First-principles data

r2SCAN run on amorphous In-Ga-Zn oxide (In:Ga:Zn = 10:1:1), O atom (bonded to 4 In at 2.17 to 2.59 Å), defect-free, quenched sample 2 (remark: such values missed their lab check; a learned potential made the glass) finished: C_Q(¹⁷O) = 2.78 MHz, quadrupolar asymmetry parameter η_Q = 0.71
HSE06 on r²SCAN geometries run on reduced-density amorphous InGaZnO4 (ρ = 5.24 g cm⁻³), O atom (bonded to 1 In and 2 Ga; 3.19 Å from the defect) at interstitial H (charge -1; as H on metal; nearest metals Ga at 1.5 Å, Zn at 2.7 Å, Ga at 2.8 Å, Ga at 3.0 Å and In at 3.0 Å) (remark: such values missed their lab check; a learned potential made the glass; usually not the lowest form at this charge) finished: C_Q(¹⁷O) = 3.84 MHz
LAK on r²SCAN geometries run on amorphous multicomponent oxide with In, Ga and Zn cations in a mole ratio of 2:1:1, O atom (bonded to 2 In, 1 Ga and 1 Zn at 1.83 to 2.27 Å), melt-quench model no. 3, without defects (remark: such values missed their lab check; a learned potential made the glass) finished: C_Q(¹⁷O) = 2.19 MHz
r2SCAN run on a-In-Zn-O (cation ratio In:Zn = 1:1), O atom (bonded to 3 In and 1 Zn at 1.96 to 2.34 Å), melt-quench model no. 4, without defects (remark: such values missed their lab check; a learned potential made the glass) finished: C_Q(¹⁷O) = 2.88 MHz, quadrupolar asymmetry parameter η_Q = 0.32
LAK on r²SCAN geometries run on a-In-Ga-O (cation ratio In:Ga = 2:1), O atom (bonded to 2 In and 1 Ga at 1.81 to 2.19 Å), melt-quench model no. 2, without defects (remark: such values missed their lab check; a learned potential made the glass) finished: C_Q(¹⁷O) = 5.82 MHz
LAK on r²SCAN geometries run on amorphous multicomponent oxide with In, Ga and Zn cations in a mole ratio of 3:2:1, O atom (bonded to 2 Ga and 1 Zn at 1.85 to 1.97 Å), melt-quench model no. 1, without defects (remark: such values missed their lab check; a learned potential made the glass) finished: C_Q(¹⁷O) = 3.47 MHz
HSE06 on r²SCAN geometries run on a-In-Zn-O (cation ratio In:Zn = 1:2), O atom (bonded to 2 In and 2 Zn; 3.01 Å from the defect) at an O vacancy (charge 0; the missing O was bonded to 2 In and 3 Zn; nearest metals Zn at 2.0 Å, In at 2.0 Å, Zn at 2.1 Å, In at 2.2 Å and Zn at 2.5 Å) (remark: such values missed their lab check; a learned potential made the glass; it may ionize in a larger cell) finished: C_Q(¹⁷O) = 1.97 MHz
r2SCAN run on amorphous multicomponent oxide with In, Ga and Zn cations in a mole ratio of 5:1:3, O atom (bonded to 1 Ga and 2 Zn; 1.67 Å from the defect) at interstitial H (charge -1; as a hydroxyl; nearest metals Zn at 2.4 Å, In at 2.6 Å, Zn at 2.6 Å, In at 2.7 Å and Zn at 2.9 Å) (remark: such values missed their lab check; a learned potential made the glass; it may ionize in a larger cell; metals trap two of the electrons, and in HSE06 such forms are almost never as stable as charge +1; includes a lasting rearrangement of the glass) finished: C_Q(¹⁷O) = 3.82 MHz, quadrupolar asymmetry parameter η_Q = 0.54
r²SCAN with semicore states run on amorphous In-Zn oxide (In:Zn = 1:3), O atom (bonded to 1 In and 3 Zn at 1.95 to 2.15 Å), defect-free, quenched sample 4 (remark: such values missed their lab check; a learned potential made the glass; the sign means little, as η is near 1) finished: C_Q(¹⁷O) = 1.96 MHz
r2SCAN run on a-In-Ga-O (cation ratio In:Ga = 1:1), O atom (bonded to 1 In and 2 Ga at 1.87 to 2.29 Å), melt-quench model no. 3, without defects (remark: such values missed their lab check; a learned potential made the glass) finished: C_Q(¹⁷O) = 5.42 MHz, quadrupolar asymmetry parameter η_Q = 0.10
HSE06 on r²SCAN geometries run on amorphous multicomponent oxide with In, Ga and Zn cations in a mole ratio of 3:1:2, O atom (bonded to 1 In, 1 Ga and 2 Zn at 1.87 to 2.38 Å), melt-quench model no. 7, without defects (remark: such values missed their lab check; a learned potential made the glass) finished: C_Q(¹⁷O) = 2.21 MHz
HSE06 on r²SCAN geometries run on amorphous multicomponent oxide with In, Ga and Zn cations in a mole ratio of 1:3:2, O atom (bonded to 1 In and 2 Ga; 3.15 Å from the defect) at an O vacancy holding one H (charge -1; as H on metal; the missing O was bonded to 2 In, 1 Ga and 1 Zn; nearest metals Ga at 1.8 Å, In at 1.9 Å, Zn at 2.6 Å, In at 3.0 Å and Ga at 3.6 Å) (remark: such values missed their lab check; a learned potential made the glass; it may ionize in a larger cell; metals trap two of the electrons, and in HSE06 such forms are almost never as stable as charge +1) finished: C_Q(¹⁷O) = 4.01 MHz
r²SCAN with semicore states run on amorphous multicomponent oxide with In, Ga and Zn cations in a mole ratio of 5:1:6, O atom (bonded to 4 Zn at 1.95 to 2.08 Å), melt-quench model no. 4, without defects (remark: such values missed their lab check; a learned potential made the glass) finished: C_Q(¹⁷O) = -2.84 MHz
HSE06 on r²SCAN geometries run on amorphous In-Ga-Zn oxide (In:Ga:Zn = 3:1:1), O atom (bonded to 4 In; 3.98 Å from the defect) at interstitial H (charge -1; as H on metal; nearest metals Ga at 1.7 Å, In at 1.8 Å, Zn at 2.7 Å, In at 3.2 Å and In at 3.3 Å) (remark: such values missed their lab check; a learned potential made the glass; usually not the lowest form at this charge; the sign means little, as η is near 1) finished: C_Q(¹⁷O) = 2.04 MHz
LAK on r²SCAN geometries run on non-crystalline In2O3, O atom (bonded to 3 In at 2.08 to 2.38 Å), melt-quench model no. 4, without defects (remark: such values missed their lab check; a learned potential made the glass) finished: C_Q(¹⁷O) = 3.70 MHz
r2SCAN run on a-In-Ga-O (cation ratio In:Ga = 3:1), O atom (bonded to 4 In at 2.14 to 2.47 Å), melt-quench model no. 2, without defects (remark: such values missed their lab check; a learned potential made the glass) finished: C_Q(¹⁷O) = -1.86 MHz, quadrupolar asymmetry parameter η_Q = 0.75
r2SCAN run on amorphous Ga-Zn oxide (Ga:Zn = 2:1), O atom (bonded to 1 Ga and 3 Zn; 2.77 Å from the defect) at interstitial H (charge +1; as a hydroxyl; nearest metals Zn at 2.2 Å, Zn at 2.4 Å, Zn at 2.5 Å, Ga at 2.7 Å and Zn at 2.9 Å) (remark: such values missed their lab check; a learned potential made the glass) finished: C_Q(¹⁷O) = -4.02 MHz, quadrupolar asymmetry parameter η_Q = 0.42
HSE06 on r²SCAN geometries run on a-Ga-Zn-O (cation ratio Ga:Zn = 1:5), O atom (bonded to 4 Zn; 2.50 Å from the defect) at an O vacancy holding one H (charge -1; as H on metal; the missing O was bonded to 4 Zn; nearest metals Zn at 1.7 Å, Zn at 2.1 Å, Zn at 2.2 Å, Zn at 2.7 Å and Ga at 3.1 Å) (remark: such values missed their lab check; a learned potential made the glass; it may ionize in a larger cell; metals trap two of the electrons, and in HSE06 such forms are almost never as stable as charge +1) finished: C_Q(¹⁷O) = 3.01 MHz
r2SCAN run on amorphous multicomponent oxide with In, Ga and Zn cations in a mole ratio of 2:2:1, O atom (bonded to 1 In and 2 Ga; 2.58 Å from the defect) at interstitial H (charge -1; as H on metal; nearest metals In at 1.9 Å, In at 2.0 Å, Ga at 2.6 Å, Ga at 3.1 Å and In at 3.1 Å) (remark: such values missed their lab check; a learned potential made the glass; usually not the lowest form at this charge) finished: C_Q(¹⁷O) = 5.85 MHz, quadrupolar asymmetry parameter η_Q = 0.49
LAK on r²SCAN geometries run on amorphous multicomponent oxide with In, Ga and Zn cations in a mole ratio of 2:1:2, O atom (bonded to 1 In, 1 Ga and 2 Zn; 2.96 Å from the defect) at an O vacancy holding one H (charge +1; as H on metal; the missing O was bonded to 2 In, 1 Ga and 1 Zn; nearest metals Zn at 1.9 Å, In at 2.2 Å, Ga at 2.4 Å, In at 2.6 Å and Zn at 3.1 Å) (remark: such values missed their lab check; a learned potential made the glass) finished: C_Q(¹⁷O) = -1.27 MHz
HSE06 on r²SCAN geometries run on amorphous multicomponent oxide with In, Ga and Zn cations in a mole ratio of 4:2:3, O atom (bonded to 2 Ga and 2 Zn; 2.99 Å from the defect) at an O vacancy (charge 0; the missing O was bonded to 2 In and 2 Zn; nearest metals In at 1.7 Å, In at 2.2 Å, Zn at 2.2 Å, Zn at 2.6 Å and In at 3.4 Å) (remark: such values missed their lab check; a learned potential made the glass) finished: C_Q(¹⁷O) = 2.98 MHz